Compound & Space group & Case & Method & Remark & Result \\
\hline
IrNi₇ & Fm3̄m & ruthenium replacing iridium (Ru(Ir)), 1 in every 4 substituted & r2SCAN meta-GGA & - & substitution energy 0.54 eV \\
Ru2TaVO8 & Imm2 & - & DFT (PBEsol) & - & density of states within about 0.4 eV of the Fermi level 0.418 states/eV per atom; shear modulus (Hill average) 106.2 GPa; Young's modulus (Hill average) 281.6 GPa; highest zone-centre vibration of the computed cell 784.2 cm⁻¹; Poisson's ratio (Hill average) 0.325; longitudinal speed of sound in a polycrystal 7.411 km/s \\
SmPtSi & I41md & (110) surface, 5.9 Å film & DFT (PBEsol) & - & work function 3.56 eV \\
Rb₂As₂SSe₃ & P1 & neutral sulfur interstitial (Sᵢ), 32-site supercell & sX-LDA & - & computed widest gap near the Fermi level 1.904 eV; computed gap between filled and empty levels 1.904 eV \\
Ga₂GeBi & I4̄2d & neutral germanium vacancy (V(Ge)), 32-site supercell & r2SCAN meta-GGA & - & density of states within about 0.4 eV of the Fermi level 0.493 states/eV per atom \\
ScNb₂O₆ & P2₁/c & - & DFT (PBEsol) & without LO-TO splitting & highest zone-center phonon frequency 724 cm⁻¹ \\
NbMo₆ (101̄1) & R3̄m & 7.6 Å thin film & DFT (PBEsol) & - & density of states within about 0.2 eV of the Fermi level 0.953 states/eV per atom \\
Fe6Co5Pd & P-3m1 & Ir substituting for Co (site 3 of 3), 1 in 15 & r2SCAN meta-GGA & - & substitution energy 0.12 eV \\
LaHfP₂ & R3̄m & neutral hafnium-on-lanthanum antisite (Hf(La)), 28-atom supercell, referenced to the pure elements & r2SCAN meta-GGA & - & formation energy 1.90 eV \\
ScHfZr₆ & Amm2 & neutral zirconium-on-scandium antisite (Zr(Sc)), 32-atom supercell, referenced to the pure elements & r2SCAN meta-GGA & - & formation energy 0.10 eV \\
MnPt₃O₆ & Cmmm & neutral oxygen interstitial (Oᵢ), 30-site supercell & r2SCAN meta-GGA & not the ground state & largest shift of a host atom 0.677 Å \\
CaMgPt₂Al (100) & I4̄m2 & 6.1 Å thin film & r2SCAN+D3(BJ) & doubtful & work function 3.82 eV \\
rock-salt TaC & - & rhenium replacing tantalum (Re(Ta)), 1 in every 16 substituted & PET-OMat-S (machine-learned potential) & - & substitution energy 2.96 eV \\
Hf₅S₇Se₃ & Cm & - & r2SCAN+D3(BJ) & - & volume 23.3 Å³ per atom \\
BaNbRhO₆ & P312 & - & SevenNet-0 (machine-learned potential) & without LO-TO splitting & highest zone-center phonon frequency 644 cm⁻¹ \\
Cs₂K₄I₅Br & Amm2 & - & MS-PBEl & - & computed band gap 4.71 eV \\